Computed values

Formula	Space group	Theory	Result
CuCoGaF6	P-31c	r2SCAN+U	magnitude of the Co quadrupole coupling constant 96.9 MHz; highest nuclear quadrupole resonance frequency of cobalt 20.8 MHz; main component V_zz of the EFG tensor at Ga 1.98 ×10²¹ V/m²; asymmetry parameter η of the Ga EFG tensor 0.00; magnitude of the Ga quadrupole coupling constant 8.20 MHz; highest nuclear quadrupole resonance frequency of gallium 4.10 MHz
TiMnCu4Al2	P4/mmm	DFT (r2SCAN)	magnitude of the Mn quadrupole coupling constant 2.93 MHz; highest nuclear quadrupole resonance frequency of manganese 0.878 MHz; main component V_zz of the EFG tensor at Cu 0.07 ×10²¹ V/m²; asymmetry parameter η of the Cu EFG tensor 0.72; magnitude of the Cu quadrupole coupling constant 0.361 MHz; highest nuclear quadrupole resonance frequency of copper 0.196 MHz
LaIrIn2	Cmcm	DFT (r2SCAN)	magnitude of the In quadrupole coupling constant 158 MHz; highest nuclear quadrupole resonance frequency of indium 26.2 MHz
ScZrRuRh	P4mm	DFT (r2SCAN)	magnitude of the Zr quadrupole coupling constant 4.59 MHz; highest nuclear quadrupole resonance frequency of zirconium 1.38 MHz; main component V_zz of the EFG tensor at Ru 1.43 ×10²¹ V/m²; asymmetry parameter η of the Ru EFG tensor 0.00; magnitude of the Ru quadrupole coupling constant 15.9 MHz; highest nuclear quadrupole resonance frequency of ruthenium 4.76 MHz
CsVMo2O8	P-3m1	r2SCAN+U	magnitude of the V quadrupole coupling constant 9.88 MHz; highest nuclear quadrupole resonance frequency of vanadium 2.11 MHz; main component V_zz of the EFG tensor at Mo 3.02 ×10²¹ V/m²; asymmetry parameter η of the Mo EFG tensor 0.09; magnitude of the Mo quadrupole coupling constant 1.61 MHz; highest nuclear quadrupole resonance frequency of molybdenum 0.482 MHz
Ca3Zn2In	Cmmm	DFT (r2SCAN)	magnitude of the In quadrupole coupling constant 69.3 MHz; highest nuclear quadrupole resonance frequency of indium 11.5 MHz
CaSc2Pd9	R-3m	DFT (r2SCAN)	magnitude of the Sc quadrupole coupling constant 4.94 MHz; highest nuclear quadrupole resonance frequency of scandium 1.06 MHz
TiVCu4Zn2	P4/mmm	DFT (r2SCAN)	magnitude of the V quadrupole coupling constant 1.78 MHz; highest nuclear quadrupole resonance frequency of vanadium 0.370 MHz; main component V_zz of the EFG tensor at Cu 1.16 ×10²¹ V/m²; asymmetry parameter η of the Cu EFG tensor 0.45; magnitude of the Cu quadrupole coupling constant 6.18 MHz; highest nuclear quadrupole resonance frequency of copper 3.19 MHz